Simulation summary

compound; space group; case; functional; VBM depth below vacuum [eV]
alpha-sodium monouranate(100) slab; -; 14.2 Å thick film; r2SCAN+D3(BJ); 5.98
CuPdBiSe3(010) slab; P212121, no. 19; 11.9 Å thick film; EV93; 4.69